According to r2SCAN with HSE06 band edges, the K self-interstitial (K_i) in KErO2 [R-3m] (growth conditions giving the lowest defect formation energy) (remark: further charges may be stable) has a defect formation energy ΔHD,q (q = +1, EF = EV) of -0.38 eV.